Simulation summary

When a Ni-for-Al substitution (Ni(Al)) in AlN (neutral defect with 3 unpaired electrons) is calculated with GGA-PBEsol, the Ni-N bond length (3 nearest N atoms) is 1.93 Å, the Ni–N bond-stretching force constant (3 nearest N neighbours) is 6.2 eV/Å², the 4th shortest Ni–N interatomic distance is 1.95 Å and the spring constant along the line from nickel to the 4th closest nitrogen atom is 5.6 eV/Å².
When the Ni interstitial (Ni(i)) in GaN (charge state +2, 2 unpaired electrons) is calculated with HSE, the Ni-N bond length (3 nearest N atoms) is 2.06 Å, the Ni–N bond-stretching force constant (3 nearest N neighbours) is 5.1 eV/Å², the Ni-Ga bond length (3 nearest Ga atoms) is 2.28 Å, the Ni–Ga bond-stretching force constant (3 nearest Ga neighbours) is 9.8 eV/Å², the Ni–N distance (4th to 6th nearest N atoms) is 2.36 Å and the Ni–N stretching force constant for the 4th to 6th nearest N atoms is -0.3 eV/Å².
When the Ni interstitial (Ni(i)) in c-BN (neutral charge state) is calculated with GGA-PBEsol, the nearest-neighbor Ni–N distance is 1.70 Å, the d(Ni–N) for the 2nd closest N atom is 1.77 Å, the distance between Ni and its 3rd closest N neighbor is 1.79 Å, the Ni-B bond length (2 nearest B atoms) is 1.82 Å, the 4th shortest Ni–N interatomic distance is 1.91 Å and the distance between Ni and its 3rd closest B neighbor is 1.94 Å.